ordered Hf₀.₅Zr₀.₅O₂ (Pc), Hᵢ–V_O, polar orthorhombic phase, Hf and Zr in alternate (001) planes, charge -2, spin 1/2, on the O site with 1 Hf and 2 Zr at a mean 2.11 Å, about C1 symmetry, nucleus: Zr with 1 H at 1.99 Å and 6 O at 2.12 to 2.48 Å, with the most spin
functional: DD-PBE0 on HSE06 geometries
remark: hardly checked against measurements for such a metal; the orbital term is left out, and may be large; the isotropic part lacks core polarization
Zr-91 spin-dipolar hyperfine constant A_dip (A∥ = A_iso + 2A_dip): -13.7 MHz

baddeleyite (zirconia), Ti_Zr, charge +1, spin 1/2, about C1 symmetry, nucleus: Zr with 7 O at 2.04 to 2.26 Å, 2.26 Å from the atom with the most spin
functional: HSE06
remark: hardly checked against measurements for such a metal; a lower, rearranged state exists; the isotropic part lacks core polarization
Zr-91 spin-dipolar hyperfine constant A_dip (A∥ = A_iso + 2A_dip): 0.49 MHz